Calculated properties

According to PET-OMat-S (machine-learned potential), selenium on the bromine site in Cs2SnBr2Cl4 [I4/mmm, #139] (1 in 8) has a substitutional energy of 2.34 eV.
According to optB86b-vdW, Ta substituting for Zr in ZrNb2CN2 [P-3m1] (1 in 4) (remark: doubtful: it includes the strain energy of another functional's geometry) has a substitutional energy of 1.88 eV.
At the HSE level, I substituting for Se in ZrGaSe [P4/nmm] (1 in 8) shows a substitutional energy of 1.57 eV.
At the r²SCAN level, germanium on the arsenic site (site 3 of 4) in ordered In1.5Al1.5NAs2 [P3m1, #156] (1 in 12) shows a substitutional energy of 2.09 eV.
At the GGA-PBEsol level, scandium on the niobium site in Hf2NbC3 [P-3m1, #164] (1 in 4) shows a substitutional energy of -0.18 eV.
At the HSE level, gold on the vanadium site in tetragonal LaVO4 [I41/amd, #141] (1 in 6) shows a substitutional energy of 13.52 eV.
According to HSE, In substituting for Mg (site 2 of 2) in Mg2ZnSn5O8 [Pmm2] (1 in 4) (remark: doubtful: it includes the strain energy of another functional's geometry) has a substitutional energy of 2.96 eV.
At the PET-OMat-S (machine-learned potential) level, Mn substituting for Pt in PtN2 [Pa-3] (1 in 16) shows a substitutional energy of -1.04 eV.
At the r2SCAN+rVV10 level, germanium on the cobalt site in CuCoGaO4 [Imma, #74] (1 in 4) (remark: not the ground state) shows a substitutional energy of -1.80 eV.
At the PET-MAD-S 1.6 (machine-learned potential) level, Br substituting for B in AlB2-type MgB2 [P6/mmm] (1 in 48) shows a substitutional energy of 2.77 eV.
At the r2SCAN+D3(BJ)-ATM level, bismuth on the selenium site in a sheet of ordered MoS0.5Se0.5Te (1 in 6) (remark: doubtful: it includes the strain energy of another functional's geometry) shows a substitutional energy of 2.26 eV.
According to PET-OMat-S (machine-learned potential), nickel on the aluminum site in PtPd2Al [Fmmm, #69] (1 in 8) has a substitutional energy of 3.01 eV.
According to TM, silver on the iridium site in ScHfIr2 [P4/mmm, #123] (1 in 16) (remark: doubtful: it includes the strain energy of another functional's geometry) has a substitutional energy of 1.69 eV.
According to r²SCAN, silicon on the arsenic site in Cu3AsSe4 [P-43m, #215] (1 in 8) has a substitutional energy of -1.28 eV.
At the GGA-PBEsol level, manganese on the iron site (next to 1 Co, 10 Fe and 3 Pd) in Fe6CoPd [R-3m, #166] (1 in 24) shows a substitutional energy of 0.23 eV.
According to MACE-MPA-0 (machine-learned potential), gold on the rhodium site in TiRh3 [P63/mmc, #194] (1 in 18) has a substitutional energy of 0.58 eV.
According to r²SCAN, Sn substituting for Ge in HfRh6Ge3P [P-6m2] (1 in 9) has a substitutional energy of 0.80 eV.
At the MACE-MPA-0 (machine-learned potential) level, mercury on the gallium site in YPd8Ga4 [C2/m, #12] (1 in 8) shows a substitutional energy of 1.58 eV.
At the SevenNet-l3i5 (machine-learned potential) level, In substituting for Ge in Hf5Ge3 [P63/mcm] (1 in 12) shows a substitutional energy of 1.70 eV.
According to HSE, silver on the tungsten site in SrWO4 [C2/c, #15] (1 in 4) (remark: doubtful: two programs disagree under PBEsol) has a substitutional energy of 14.90 eV.
According to GGA-PBEsol, silver on the copper site in SrAu2Cu [R-3m, #166] (1 in 8) has a substitutional energy of 0.01 eV.
According to GGA-PBEsol, In substituting for Sn in Ga2SnBi2 [I4/mmm] (1 in 5) has a substitutional energy of 0.06 eV.
According to optB86b-vdW, iodine on the sulfur site (2-fold site) in ordered In0.5Al0.5S [C2/m, #12] (1 in 16) (remark: doubtful: it includes the strain energy of another functional's geometry) has a substitutional energy of 0.54 eV.
According to r²SCAN, bismuth on the germanium site (next to 5 Ge, 2 Mo and 3 W) in ordered W0.2Mo0.8Ge2 [Fmmm, #69] (1 in 30) has a substitutional energy of 2.54 eV.